LDA predicts that a neutral Ga-on-Sb antisite defect (GaSb) (site 1 of 4) in GaAl5Sb6 (space group Pmm2) (supercell size: 48 atoms, reference: pure elements) (remark: doubtful: it includes the strain energy of another functional's geometry) has a formation enthalpy of 1.81 eV.
MS-PBEl gives a neutral C vacancy (site 8 of 8) in Hf5Zr3C8 (space group P3m1) (48-atom cell, from the pure elements) (remark: doubtful: it includes the strain energy of another functional's geometry) a formation enthalpy of 0.93 eV.